Calculated properties

Formula  Space group  System  Functional  Remark  Result  lab value
β-cobalt aluminide  -  -  DFT (PBE)  -  D(E) averaged from about 0.2 eV below to about 0.2 eV above EF 0.441 states/eV per atom; mean Fermi velocity ⟨vF⟩ 3.050 10⁵ m/s; Voigt–Reuss–Hill shear modulus 110.7 GPa; polycrystalline Young's modulus (Hill) 276.2 GPa; elastic constant C11 282.1 GPa; elastic constant C12 132.0 GPa  Young's modulus 294 GPa (B2)
Pb2HfNbO6  I4mm  -  DFT (PBEsol)  -  D(E) averaged from about 0.2 eV below to about 0.2 eV above EF 0.399 states/eV per atom  -
Nb2Zr2HfN5  R3m, rhombohedral  at 12 GPa  r2SCAN+SOC  -  D(E) averaged from about 0.2 eV below to about 0.2 eV above EF 0.326 states/eV per atom  -
HgSbS2  P3m1  -  RPBE  doubtful  D(E) averaged from about 0.2 eV below to about 0.2 eV above EF 0.719 states/eV per atom; mean Fermi velocity ⟨vF⟩ 2.653 10⁵ m/s  -